First-principles data

[PET-OMat-S (machine-learned potential)] WS3 (tungsten trisulfide) (space group Pm-3m, No. 221) (remark: doubtful: it includes the strain energy of another functional's geometry): energy relative to the P4/nmm structure = 67.64 meV/atom
[DFT-r2SCAN] GaSb (space group Pa-3) (remark: doubtful: it includes the strain energy of another functional's geometry): energy relative to the P4/nmm structure = -372.8 meV/atom
[r²SCAN+SOC] SnO (tin monoxide) (space group F-43m, No. 216) (remark: doubtful: it includes the strain energy of another functional's geometry): energy relative to the P4/nmm structure = 631.2 meV/atom
[r²SCAN+rVV10] FeSe (space group P63/mmc) (remark: doubtful: it includes the strain energy of another functional's geometry): energy relative to the P4/nmm structure = -66.01 meV/atom
[PBE+D3(BJ)] LaTe2 (lanthanum ditelluride) (space group P6_3/mmc, No. 194): energy relative to the P4/nmm structure = 408.3 meV/atom